| Formula | Symmetry | Case | Theory | Remark | Result | measured |
|---|---|---|---|---|---|---|
| Al1 Cd1 Si2 Sr1 | P3m1 | - | PBE+D3(BJ) | - | density of states within about 0.2 eV of the Fermi level 0.407 states/eV per atom | - |
| chromium ditelluride | - | freestanding sheet, +0.8% uniaxial strain along a shortest lattice vector | LDA | - | density of states within about 0.2 eV of the Fermi level 0.632 states/eV per atom; spin polarisation near the Fermi level 71.63 %; largest spin moment on one atom 2.955 μB; energy relative to the unstrained cell 0.350 meV/atom; uniaxial stress, positive in tension 0.370 N/m | - |
| Ir1 O4 Ti1 | Cmmm | -2% uniaxial strain along [001] | PBEsol | - | density of states within about 0.2 eV of the Fermi level 0.367 states/eV per atom; energy relative to the unstrained cell 5.209 meV/atom; uniaxial stress, positive in tension -7.840 GPa | - |
| ordered MnS0.5Te0.25Se0.25 | P-6m2 | - | PBEsol | not the ground state; doubtful | density of states within about 0.2 eV of the Fermi level 0.779 states/eV per atom; spin polarisation near the Fermi level -1.86 % | - |
| SiGe5C2 | P3m1 | - | r²SCAN+rVV10 | - | density of states within about 0.2 eV of the Fermi level 0.262 states/eV per atom | - |
| Co2 Rh1 | C2/m | - | LDA | - | density of states within about 0.2 eV of the Fermi level 1.564 states/eV per atom; spin polarisation near the Fermi level -25.47 %; largest spin moment on one atom 1.754 μB | - |
| Si2CGe | P-4m2 | -2% biaxial strain in the (001) plane | GFN1-xTB (tight binding) | - | density of states within about 0.2 eV of the Fermi level 0.145 states/eV per atom; energy relative to the unstrained cell 8.855 meV/atom; mean in-plane stress, positive in tension -4.281 GPa | - |
| Ge1 S1 Se1 | P-3m1 | +0.75% biaxial strain in the (0001) plane | PBE+D3(BJ) | - | density of states within about 0.2 eV of the Fermi level 0.199 states/eV per atom; energy relative to the unstrained cell 0.949 meV/atom; mean in-plane stress, positive in tension 1.161 GPa | - |
| Rh1 Ru1 | C2 | -1% biaxial strain in the (010) plane | PBEsol | - | density of states within about 0.2 eV of the Fermi level 0.913 states/eV per atom; energy relative to the unstrained cell 5.873 meV/atom; mean in-plane stress, positive in tension -6.817 GPa | - |
| Co1 Mo1 Si2 | P4/mmm | - | r2SCAN | - | density of states within about 0.2 eV of the Fermi level 0.647 states/eV per atom; mean Fermi velocity 4.088 10⁵ m/s | - |
| Co3 Ni1 Si4 | R3 | - | LDA | - | density of states within about 0.2 eV of the Fermi level 0.399 states/eV per atom | - |
| Bi1 Cu1 O3 | R-3c | - | PBE | doubtful | density of states within about 0.2 eV of the Fermi level 0.455 states/eV per atom | - |
| NiIn2SnO6 | P-6m2 | +2.4% biaxial strain in the (0001) plane | LDA+U | doubtful: the k-mesh, or the interpolation on it, may be too coarse | density of states within about 0.2 eV of the Fermi level 0.116 states/eV per atom | - |
| L12 LuAl3 | - | - | PBEsol | - | density of states within about 0.2 eV of the Fermi level 0.343 states/eV per atom | - |
| Nb2 O6 Pb1 Sr1 | I-42m | - | PBE | - | density of states within about 0.2 eV of the Fermi level 0.340 states/eV per atom | - |
| B2 CoGa | Pm-3m | +0.8% uniaxial strain along [111] | PBE | - | density of states within about 0.2 eV of the Fermi level 0.629 states/eV per atom; mean Fermi velocity 2.510 10⁵ m/s; energy relative to the unstrained cell 0.546 meV/atom; uniaxial stress, positive in tension 2.019 GPa | - |
| fcc nickel | - | - | r²SCAN+rVV10 | - | density of states within about 0.2 eV of the Fermi level 1.264 states/eV per atom; mean Fermi velocity 3.463 10⁵ m/s; spin polarisation near the Fermi level -77.43 %; largest spin moment on one atom 0.737 μB | ordered moment 0.6 μB (fcc, for Ni, 0 K, neutron diffraction) |
| Co3 Ge1 Pd1 Si3 | R3 | - | WC | - | density of states within about 0.2 eV of the Fermi level 0.442 states/eV per atom | - |
| C3 Ge1 Si4 | P3m1 | at 4.5 GPa | PBE | - | density of states within about 0.2 eV of the Fermi level 0.222 states/eV per atom | - |
| Ge1 Si1 Ta1 Ti1 | Pmmm | +1% uniaxial strain along [100] | AM05 | - | density of states within about 0.2 eV of the Fermi level 0.493 states/eV per atom | - |
| hexagonal close-packed aluminum | - | +1% biaxial strain in the (0001) plane, other dimensions held | r2SCAN | - | density of states within about 0.2 eV of the Fermi level 0.389 states/eV per atom; mean Fermi velocity 15.31 10⁵ m/s | - |
| Heusler Ni2CuSn | - | - | WC | - | density of states within about 0.2 eV of the Fermi level 0.539 states/eV per atom; mean Fermi velocity 6.231 10⁵ m/s | - |
| Cr1 N3 Nb2 | P-6m2 | at 4 GPa | PBE | doubtful | density of states within about 0.2 eV of the Fermi level 0.462 states/eV per atom | - |
| TaS | P-6m2 | - | LDA | - | density of states within about 0.2 eV of the Fermi level 0.573 states/eV per atom; mean Fermi velocity 6.660 10⁵ m/s | - |
| Ni3In2Sb2 | C2/m | +1.5% biaxial strain in the (001) plane | r2SCAN | - | density of states within about 0.2 eV of the Fermi level 0.362 states/eV per atom; energy relative to the unstrained cell 3.272 meV/atom; mean in-plane stress, positive in tension 2.115 GPa | - |
| Co1 Mn1 | Pm-3m | - | r2SCAN | - | density of states within about 0.2 eV of the Fermi level 0.743 states/eV per atom; spin polarisation near the Fermi level 87.10 %; largest spin moment on one atom 2.990 μB | - |
| S1 Ta1 Te3 W1 | P3m1 | at 4 GPa | LDA+SOC | - | density of states within about 0.2 eV of the Fermi level 0.637 states/eV per atom | - |
| Ag3 Pt1 | Pm-3m | +1.5% biaxial strain in the (001) plane | PW91 | doubtful | density of states within about 0.2 eV of the Fermi level 0.274 states/eV per atom | - |
| awaruite (Ni3Fe) | - | - | PBEsol | - | density of states within about 0.2 eV of the Fermi level 0.740 states/eV per atom; mean Fermi velocity 2.979 10⁵ m/s; spin polarisation near the Fermi level -57.23 %; shear modulus (Hill average) 108.7 GPa; Young's modulus (Hill average) 281.0 GPa; elastic constant C11 317.3 GPa | C11 246 GPa (298 K) |
| Mo1 Nb1 | R-3m | - | r²SCAN+SOC | - | density of states within about 0.2 eV of the Fermi level 0.855 states/eV per atom; mean Fermi velocity 5.997 10⁵ m/s | - |
| Br2 Cu1 F2 Sc1 | P4mm | on the lattice of CuScF2Cl2 | LDA | - | density of states within about 0.2 eV of the Fermi level 0.155 states/eV per atom | - |
| TaNb3Se6 | Pm | +2% biaxial strain in the (001) plane | GFN1-xTB (tight binding) | - | density of states within about 0.2 eV of the Fermi level 0.880 states/eV per atom; energy relative to the unstrained cell 4.181 meV/atom; mean in-plane stress, positive in tension 1.552 GPa | - |